First-principles data

r2SCAN+rVV10 run on MgMo₆Te₆ (C2/m) finished: N_4d(EF) of Mo in states/(eV·Mo atom) = 0.26, N_5s(EF) of Te in states/(eV·Te atom) = 0.001, N_5p(EF) of Te in states/(eV·Te atom) = 0.063
r2SCAN run on HfCoAl₃ (Pnma) finished: N_5d(EF) of Hf in states/(eV·Hf atom) = 1.06, N_3d(EF) of Co in states/(eV·Co atom) = 0.84, N_3p(EF) of Al in states/(eV·Al atom) = 0.22